Compound  Symmetry  measured  Method  ρ (I ∥ a) at 300 K [μΩ cm]  Electrical resistivity along the c axis at 300 K [μΩ cm]
4H-Au  P63/mmc  Au (fcc, Fm-3m): resistivity = 2.2 μΩ cm (293 K), resistivity = 2.35 μΩ cm (293 K)  PBEsol + spin-orbit coupling  3.3  3.6